DFT results

| crystal | symmetry | system | theory | result |
|---|---|---|---|---|
| ordered Cd0.5Hg0.5S | P3m1 | 2 + 2 superlattice | PET-OMAD-S+D3(BJ) (machine-learned potential) | cell volume per atom 24.3 Å3/atom |
| NaBiS2 (sodium bismuth sulfide) | R3m | - | DFT-r2SCAN | hole eff. mass (directional harmonic avg.) 0.912 m_e |
| TaPt6Si4 | P-6m2 | - | mBEEF | cell volume per atom 14.6 Å3/atom |
| MnZn3Te4 | P-42m | - | PBEsol+SOC | maximum local spin moment 4.190 μB; largest single-atom μ_orb (magnitude) 0.033 μB |